DFT results

Within r²SCAN, CaZn₄Se₄Te in Imm2 (sheared by +1.5% between the [100] and [010] axes) is found to have an energy relative to the unstrained cell of 0.217 meV/atom and a shear stress of 0.178 GPa.

Within r²SCAN, Tl3VSe4 in I-43m (+3% biaxial strain in the (111) plane) is found to have an energy relative to the unstrained cell of 4.061 meV/atom and a mean in-plane stress, positive in tension of 0.760 GPa.

Within rev-vdW-DF2, gamma-InSe in R3m (-3% biaxial strain in the (0001) plane) is found to have an energy relative to the unstrained cell of 13.13 meV/atom and a mean in-plane stress, positive in tension of -2.448 GPa.

1:2 ordered perovskite Ba₃CaTa₂O₉ (sheared by +1.5% between the [11̄00] and [112̄0] axes) was studied in r2SCAN+SOC, where its energy relative to the unstrained cell equals 0.862 meV/atom and its shear stress equals 1.252 GPa.

Within OFR2, SrPdH6 in R-3m (-1.5% uniaxial strain along [0001]) is found to have an energy relative to the unstrained cell of 0.466 meV/atom and a uniaxial stress, positive in tension of -0.831 GPa.

Mg₂CdHgS₂Se₂ in Pmm2 (+1.5% (010) biaxial strain) was studied in GGA-PBEsol, where its energy relative to the unstrained cell equals 2.895 meV/atom and its mean in-plane stress, positive in tension equals 1.221 GPa.

Within PET-MAD-S 1.6 (machine-learned potential), TaNbMo₆ in P4/mmm (+1% (100) biaxial strain) is found to have an energy relative to the unstrained cell of 3.067 meV/atom and a mean in-plane stress, positive in tension of 2.892 GPa.

Within GGA-PBEsol, AlGaN₂ in R3m (+1.6% (0001) biaxial strain) is found to have an energy relative to the unstrained cell of 7.834 meV/atom and a mean in-plane stress, positive in tension of 6.991 GPa.

AlB3N4 in P-4m2 (-1.5% uniaxial strain along [110]) was studied in WC, where its energy relative to the unstrained cell equals 2.281 meV/atom and its uniaxial stress, positive in tension equals -6.860 GPa.

HfSe₃ in P2₁/m (+1.5% axial strain in the [010] direction) was studied in rVV10, where its energy relative to the unstrained cell equals 1.882 meV/atom and its uniaxial stress, positive in tension equals 1.653 GPa.

Within GGA-PBEsol, Sr6Ca2N4Se in R3m (-0.8% biaxial strain in the (0001) plane) is found to have an energy relative to the unstrained cell of 0.804 meV/atom and a mean in-plane stress, positive in tension of -0.623 GPa.

C in R3̄m (sheared by +1.2% between the [11̄00] and [0001] axes) was studied in vdW-DF3-opt1 (remark: doubtful: the cell may not be fully relaxed), where its energy relative to the unstrained cell equals -0.052 meV/atom and its shear stress equals -0.091 GPa.

Within LDA, stannite Cu₂HgGeS₄ (-2.25% axial strain in the [110] direction) is found to have an energy relative to the unstrained cell of 2.870 meV/atom and a uniaxial stress, positive in tension of -2.123 GPa.

MgZnO₂ in P4̄m2 (+2% axial strain in the [001] direction) was studied in GGA-PBEsol, where its energy relative to the unstrained cell equals 0.667 meV/atom and its uniaxial stress, positive in tension equals 1.087 GPa.

Within mBEEF, BaNiO3 in P63mc (-3% uniaxial strain along [11-20]) is found to have an energy relative to the unstrained cell of 5.799 meV/atom and a uniaxial stress, positive in tension of -4.179 GPa.

CdZn₃Se₃Te in P3m1 (+0.75% axial strain in the [112̄0] direction) was studied in optPBE-vdW, where its energy relative to the unstrained cell equals 0.151 meV/atom and its uniaxial stress, positive in tension equals 0.323 GPa.

LaYTa2O8 in P2 (-2.4% biaxial strain in the (001) plane) was studied in SevenNet-0+D3(BJ) (machine-learned potential), where its energy relative to the unstrained cell equals 10.38 meV/atom and its mean in-plane stress, positive in tension equals -5.431 GPa.

h-BN in P6₃/mmc (ε = +1.5% along [11̄00], all other strain components zero) was studied in GFN1-xTB (tight binding), where its energy relative to the unstrained cell equals 5.303 meV/atom and its uniaxial stress, positive in tension equals 11.98 GPa.

Ca₂SnGeSe₄ in P2/m (-1.5% (001) biaxial strain) was studied in GGA-PBEsol, where its energy relative to the unstrained cell equals 2.985 meV/atom and its mean in-plane stress, positive in tension equals -1.291 GPa.

Li2TiF6 in P-31m (+2.25% shear strain between [0001] and [1-100]) was studied in rev-vdW-DF2, where its energy relative to the unstrained cell equals 0.718 meV/atom and its shear stress equals 0.992 GPa.

Mg₂SiO₄ in P3̄m1 (+1.5% (0001) biaxial strain) was studied in r²SCAN, where its energy relative to the unstrained cell equals 3.107 meV/atom and its mean in-plane stress, positive in tension equals 3.512 GPa.

Within r²SCAN, scheelite-type CaWO₄ (sheared by +1.12% between the [110] and [001] axes) is found to have an energy relative to the unstrained cell of 0.174 meV/atom and a shear stress of 0.384 GPa.

2H-SnS₂ (-3% (0001) biaxial strain) was studied in rev-vdW-DF2, where its energy relative to the unstrained cell equals 20.11 meV/atom and its mean in-plane stress, positive in tension equals -4.829 GPa.

calcite-type ZnCO₃ (-2% (112̄0) biaxial strain) was studied in PET-MAD-S 1.6 (machine-learned potential), where its energy relative to the unstrained cell equals 5.297 meV/atom and its mean in-plane stress, positive in tension equals -4.669 GPa.